Computed values

| compound | space group | case | observed | functional | remark | result |
|---|---|---|---|---|---|---|
| tetragonal Os5ZnSi4 | P4/mmm, No. 123 | - | - | r2SCAN meta-GGA | - | formation energy per atom -0.25 eV/atom |
| hexagonal Hf5BSb3 | P6_3/mcm, No. 193 | (10-10) surface | - | r2SCAN meta-GGA | - | specific surface energy 1.14 J/m^2 |
| trigonal LaFeTeO6 | P-31c, No. 163 | - | - | r2SCAN meta-GGA | - | formation energy per atom -2.10 eV/atom |
| tetragonal Cu2InBSe4 | I-4, No. 82 | - | - | an optimally tuned hybrid with spin-orbit coupling | - | calculated band gap Eg 1.72 eV |
| tetragonal PbIn16Ge7Te32 | I-4, No. 82 | - | - | HSEsol | - | calculated band gap Eg 0.97 eV |
| orthorhombic Ti3CuGa2 | Cmmm, No. 65 | - | - | r2SCAN meta-GGA | - | largest local moment 0.80 μB; Js 0.00 T; Fermi-level spin polarization magnitude 0.00 %; energy advantage of parallel spin alignment over the best alternative arrangement -6 meV per magnetic atom |
| cubic Zr6Pd7Al16 | Fm-3m, No. 225 | - | - | r²SCAN+rVV10 | - | compression modulus 144 GPa |
| Cu3AsTe4 | Cm | - | - | r²SCAN+rVV10 | - | cell volume per atom 26.1 Å^3/atom |
| monoclinic Cu16Cd7GaO32 | C2, No. 5 | spin-unpolarized | - | r²SCAN+U | - | mass density 6.75 g/cm³; N(EF) 0.115 per eV per atom |
| CaMnO3 | R-3 | - | - | r2SCAN meta-GGA | - | mass density 4.14 g/cm³; energy relative to competing phases 56 meV/atom; crystal binding energy relative to isolated atoms 5.34 eV/atom |
| Pt | Fm-3m | - | density 21.43 g/cm³ (293 K), cohesive energy 566 kJ/mol (298 K, enthalpy of atomisation) | r2SCAN meta-GGA | - | mass density 21.18 g/cm³; energy relative to competing phases 2 meV/atom; crystal binding energy relative to isolated atoms 5.65 eV/atom |
| sulvanite Cu3VS4 | P-43m, No. 215 | - | - | r2SCAN meta-GGA | - | formation energy per atom -0.72 eV/atom |
| antiperovskite Sr3SnO | Pm-3m | (110) surface | - | RPBE | - | RPBE adsorption energy of H -0.34 eV |
| tetragonal CaMg4Au2 | P4_2/mnm, No. 136 | H interstitial (H_{i}) | - | r2SCAN meta-GGA | - | binding energy Eb of one inserted H atom -0.06 eV; volume occupied by a single inserted H atom 2.5 Å³; change in the cell's net magnetic moment due to a single hydrogen interstitial 0.00 μB |
| hexagonal HgMoN2 | P6_3/mmc, No. 194 | (10-12) surface | - | r²SCAN+rVV10 | - | work function Φ 4.62 eV |
| 2H-SiC | P6_3mc, No. 186 | substitutional Ni impurity at the Si site (Ni_{Si}) | - | the study of a defect (r²SCAN, against HSE06's band edges) | - | ΔEf of the defect at midgap under optimal growth conditions for its formation 4.01 eV |
| spinel CuRh2S4 | Fd-3m, No. 227 | (311) surface | - | r2SCAN meta-GGA | - | specific surface energy 0.93 J/m^2 |
| triclinic ordered Ba0.5Ca0.5O2 | P-1, No. 2 | - | - | evGW0 | - | calculated band gap Eg 6.15 eV |
| Eu2Ni2Hg | Cmmm | - | - | r2SCAN meta-GGA | the magnetic order is undecided | net magnetization 2.77 μB per atom |
| tetragonal Lu15ScV16O64 | I-4m2, No. 119 | - | - | r2SCAN meta-GGA | - | formation energy per atom -3.24 eV/atom |
| hexagonal Y7Ag3 | P6_3mc, No. 186 | (21-31) surface | - | r2SCAN meta-GGA | - | specific surface energy 1.04 J/m^2 |
| SrCuP | P63/mmc | - | - | HSE06 hybrid DFT | - | calculated band gap Eg 0.56 eV |
| monoclinic K2Gd2Sb2Se9 | C2/m, No. 12 | - | - | HSE06 hybrid DFT | - | calculated smallest direct gap 1.62 eV; calculated energy gap including spin-orbit interaction 1.49 eV |
| orthorhombic ScPdSi | Pnma, No. 62 | - | - | r²SCAN+rVV10 | - | formation energy per atom -1.01 eV/atom |
| orthorhombic NaYIrO4 | Amm2, No. 38 | - | - | r2SCAN meta-GGA | the magnetic order is undecided | largest local moment 0.53 μB; Js 0.03 T; Fermi-level spin polarization magnitude 13 %; energy advantage of parallel spin alignment over the best alternative arrangement -1 meV per magnetic atom |
| triclinic CaAs2P | P-1, No. 2 | - | - | HSE06 hybrid DFT | - | calculated smallest direct gap 0.26 eV; calculated energy gap including spin-orbit interaction 0.26 eV |
| monoclinic In3AsSe3 | Cm, No. 8 | - | - | a fit to the RPA's screening (on r²SCAN's bands) | - | range-separation parameter μ 1.15 Å⁻¹ |
| Y2Pt3Cu | R-3m | (11-23) surface | - | r2SCAN meta-GGA | - | specific surface energy 1.51 J/m^2 |
| rhombohedral HgGa4As4S | R3m, No. 160 | (11-20) surface | - | r²SCAN+rVV10 | - | electron affinity at the semilocal level 4.52 eV; ionisation energy I at the semilocal level 5.26 eV |
| Y4Ge2N | I4/mmm | - | - | r2SCAN meta-GGA | - | shear modulus G 53 GPa; E-modulus 132 GPa |
| orthorhombic MgCuAl3 | Pmma, No. 51 | - | - | r²SCAN+rVV10 | - | cell volume per atom 16.4 Å^3/atom |
| Tl3VO4 | Imm2 | - | - | r²SCAN+rVV10 | - | shear modulus G 14 GPa; E-modulus 36 GPa |